Task: estimate the DFT (PBEsol) result for TaNbO5 (space group Cm) (+4.5% shear strain between [001] and [010]).
Answer: strain energy 2.218 meV atom⁻¹ and shear stress component 0.890 GPa

Task: estimate the BEEF-vdW result for Rb3KCu2As2 (space group Pm) (on the lattice of Rb3KCu2P2).
Answer: conduction-band effective mass 0.28 m_0

Task: estimate the DFT (LDA) result for ZrSn2S6 (space group P-3m1).
Answer: hole effective mass (harmonic mean over directions) 0.892 m_0

Task: estimate the WC result for In3AlAs2Sb2 (space group Amm2).
Answer: theoretical band gap E<sub>g</sub> 0.00 eV

Task: estimate the PET-OMat-S (machine-learned potential) result for Fe5Co4Pt (space group P4/mmm) (+2.4% uniaxial strain along [001]).
Answer: V/N 12.0 Å^3/atom

Q: What does hybrid DFT (HSE06) give for AgInTeSe (space group Cc) (P1 order with 67% unlike pairs)?
A: The ΔE relative to the I212121 configuration is -4.140 meV atom⁻¹.

Task: estimate the hybrid DFT (HSE06) result for monoclinic FeNbO4 (space group P2/c) (+1% biaxial strain in the (001) plane).
Answer: total magnetic moment per atom 0.83 μ_B/atom

Q: What does DFT (LDA) give for Hg<sub>2</sub>MgSeTe<sub>3</sub>Zn (space group Amm2, no. 38) (remark: doubtful: the gap is so narrow that the bands may be crossed or inverted)?
A: The theoretical band gap E<sub>g</sub> is 0.05 eV.

Q: What does rMGGAC give for Fe-langasite Fe<sub>3</sub>O<sub>14</sub>SbSi<sub>2</sub>Sr<sub>3</sub> (parallel spins)?
A: The total magnetic moment per atom is 0.65 μ_B/atom.

Q: What does DFT (LDA) give for MoNb<sub>2</sub>Ru (space group Fm-3m, no. 225)?
A: The Voigt-Reuss-Hill Poisson ratio ν<sub>VRH</sub> is 0.313, the longitudinal sound velocity v<sub>l</sub> (polycrystalline) is 6.289 km s⁻¹, the polycrystalline shear wave velocity is 3.283 km s⁻¹ and the Debye temperature Θ<sub>D</sub> from the average sound velocity is 439.0 K.

Task: estimate the MN12-SX result for Al<sub>6</sub>Si<sub>5</sub> (space group R-3c, no. 167).
Answer: theoretical E<sub>g</sub> (direct) 1.389 eV and hole effective mass (harmonic mean over directions) 0.388 m_0

Q: What does DFT (PBEsol) give for FeNi<sub>5</sub> (space group Cmmm, no. 65) (+1.5% [001] uniaxial strain)?
A: The density of states N(E) averaged over approximately E<sub>F</sub> ± 0.2 eV is 0.968 states/eV per atom, the spin polarisation in the vicinity of the Fermi level is -66.83 %, the maximum local spin moment is 2.771 μB, the strain energy is 1.336 meV atom⁻¹ and the stress along the uniaxial loading direction (positive for tension) is 2.783 GPa.

Task: estimate the DFT (r2SCAN) result for CrFeGaRu (space group F-43m, no. 216) (lattice parameters set to CrRuFeAl values).
Answer: theoretical band gap E<sub>g</sub> 0.00 eV

Q: What does hybrid DFT (HSE06) give for rock-salt HfN (space group Fm-3m, no. 225) (+1.2% [111] uniaxial strain)?
A: The density of states N(E) averaged over approximately E<sub>F</sub> ± 0.2 eV is 0.265 states/eV per atom, the average v<sub>F</sub> is 12.28 10⁵ m/s, the strain energy is 1.826 meV atom⁻¹ and the stress along the uniaxial loading direction (positive for tension) is 4.093 GPa.

Q: What does DFT (r2SCAN) give for Co<sub>2</sub>PtSi<sub>3</sub>Ti<sub>3</sub> (space group Cm, no. 8) (+2% [001] uniaxial strain)?
A: The a-axis lattice constant is 13.06 Å, the b is 3.830 Å, the lattice constant c is 5.468 Å, the mass density is 6.700 g/cc, the avg. NN distance r<sub>NN</sub> is 2.359 Å and the smallest first-neighbour distance of platinum is 2.451 Å.

Task: estimate the hybrid DFT (HSE06) result for F<sub>7</sub>GaRbSc (space group Immm, no. 71).
Answer: theoretical band gap E<sub>g</sub> 7.78 eV